DFT results

Zn2Be3Te5 (P21) by r2SCAN meta-GGA -> heat of formation -0.49 eV/atom
Ta6NbPdSe (P4/nmm) by rev-vdW-DF2 -> heat of formation -0.27 eV/atom